DFT results

Within PBEsol, Ti substituting for Sc at the Σ5 (210)[001] symmetric tilt grain boundary in L12 Al3Sc (one solute atom per 1.12 nm²) (remark: not checked against measurements) is found to have a segregation energy from a substitutional site in bulk Al3Sc (negative if bound) (most stable site) of -0.06 eV.